tetragonal intermetallic RuRh₂Ag (P4/mmm) / rev-vdW-DF2 / volume: 14.5 Å³ per atom
Sn6SiGe3 (R3m) / PET-OMAD-S (machine-learned potential) / bulk modulus: 47 GPa
rhombohedral CdBe₃STe₃ (R3m) / DFT (PBEsol) / bulk modulus: 60 GPa
tetragonal intermetallic CoPt₈ (I4/mmm) / HSEsol / net magnetic moment: 0.53 μB per atom
trigonal mercury selenide (HgSe) (P3₂21), -2.25% strain along the [11̄00] axis, no transverse cell relaxation / SCAN0 / calculated band gap: 2.80 eV [measured: unstrained HgSe (F-43m): band gap 0.0 eV (zero-gap material)]
tetragonal potassium beryllium oxide (K₂BeO₂) (I4/mmm) / G0W0+BSE / binding energy of the lowest direct exciton: 1.137 eV / refractive index at 589 nm with excitons: 1.633
trigonal intermetallic Cu₂Ga₂Al (P3̄m1) / HSE06 hybrid DFT / calculated band gap: 0.00 eV
La2Pt2Al (Immm) / MS-B86bl / volume: 22.8 Å³ per atom
Ag3NiAl4 (P4/mmm) / MACE-MPA-0 (machine-learned potential) / formation energy: -0.18 eV per atom
tetragonal zinc sulfide (ZnS) (I4/m) / N12 / mean electronic relative permittivity: 4.680 / long-wavelength refractive index (mean over directions): 2.163 / birefringence (extraordinary less ordinary index): 0.035 [measured: ZnS (phase not stated): electronic permittivity 5.2; ZnS (wurtzite, P63mc): size of the birefringence 0.02; ZnS (zincblende, F-43m): refractive index 2.36 (single crystal, n0)]
cubic intermetallic MgHfPtZn (F4̄3m), ε_biax = -1.5% in the (001) plane / HSE06 hybrid DFT / lowest optical phonon at the zone centre (negative if imaginary): 95.34 cm⁻¹
orthorhombic intermetallic Fe₄Pd₃Pt (C222) / r2SCAN meta-GGA / net magnetic moment: 1.76 μB per atom
Nb2RuMo (Pmmm) / vdW-DF2 / bulk modulus: 195 GPa
cubic intermetallic TaCu₂In (Fm3̄m), ε_biax = +1% in the (110) plane / PET-OMat-S (machine-learned potential) / volume: 15.8 Å³ per atom
rutile IrO₂, uniaxial [001] strain of -3% / r2SCAN meta-GGA / resistivity times mean free path, ρλ (along c): 17.43 10⁻¹⁶ Ω m² / energy relative to the unstrained cell: 15.31 meV/atom / uniaxial stress, positive in tension: -14.90 GPa
Al2CO (I-42d), +2% uniaxial strain along [100], other dimensions held / mBEEF / calculated smallest direct gap: 2.893 eV